GaZnZr2 (P4/mmm) | DFT (r2SCAN) | ε′(633 nm): 0.97 | ε″(633 nm): 18